Simulation summary

orthorhombic CoSbTe [Pmn21] was studied in r2SCAN, where its solar absorptance αs (flat surface) equals 49 %, its localized surface plasmon resonance quality factor −ε1/ε2 at 555 nm equals 0.00, its reflectance at 555 nm equals 52 %, its visible light transmission (VLT) at 10 nm film thickness equals 16 % and its ΔR between polarizations at 555 nm equals 2 points.
Within r2SCAN, orthorhombic LiBeB [Pnma] is found to have a solar absorptance αs (flat surface) of 46 %, a localized surface plasmon resonance quality factor −ε1/ε2 at 250 nm of 0.12, a reflectance at 250 nm of 32 %, a visible light transmission (VLT) at 10 nm film thickness of 30 %, a ΔR between polarizations at 250 nm of 6 points and a ratio of the second-largest to the largest principal plasma energy of 0.99.
PtGaAl [P4/nmm] was studied in r2SCAN, where its solar absorptance αs (flat surface) equals 21 %, its localized surface plasmon resonance quality factor −ε1/ε2 at 633 nm equals 2.87, its reflectance at 633 nm equals 86 %, its visible light transmission (VLT) at 10 nm film thickness equals 50 %, its ΔR between polarizations at 633 nm equals 2 points and its mean imaginary relative permittivity ε″ due to interband transitions in the 800–2500 nm range equals 30.8.
trigonal Y2NiGa3 [P3m1] was studied in r2SCAN, where its solar absorptance αs (flat surface) equals 44 %, its localized surface plasmon resonance quality factor −ε1/ε2 at 633 nm equals 0.00, its reflectance at 633 nm equals 58 %, its visible light transmission (VLT) at 10 nm film thickness equals 23 %, its ΔR between polarizations at 633 nm equals 11 points and its mean imaginary relative permittivity ε″ due to interband transitions in the 800–2500 nm range equals 35.3.
BiNbSe2 [P-6m2] was studied in r2SCAN+rVV10, where its solar absorptance αs (flat surface) equals 47 %, its localized surface plasmon resonance quality factor −ε1/ε2 at 633 nm equals 0.00 and its reflectance at 633 nm equals 41 %.
Within r2SCAN, cubic Li2AgBi [Fm-3m] is found to have a solar absorptance αs (flat surface) of 47 %, a localized surface plasmon resonance quality factor −ε1/ε2 at 300 nm of 0.96, a reflectance at 300 nm of 59 %, a visible light transmission (VLT) at 10 nm film thickness of 11 %, a ΔR between polarizations at 300 nm of 0 points and a ratio of the second-largest to the largest principal plasma energy of 1.
Within r2SCAN+rVV10, trigonal Ag3O [P-31m] is found to have a solar absorptance αs (flat surface) of 60 %, a localized surface plasmon resonance quality factor −ε1/ε2 at 633 nm of 0.00, a reflectance at 633 nm of 39 % and a ΔR between polarizations at 633 nm of 4 points.
fluorite-type PtGa2 [Fm-3m] was studied in r2SCAN, where its solar absorptance αs (flat surface) equals 22 %, its localized surface plasmon resonance quality factor −ε1/ε2 at 633 nm equals 2.57, its reflectance at 633 nm equals 84 %, its visible light transmission (VLT) at 10 nm film thickness equals 50 %, its ΔR between polarizations at 633 nm equals 0 points and its mean imaginary relative permittivity ε″ due to interband transitions in the 800–2500 nm range equals 20.7.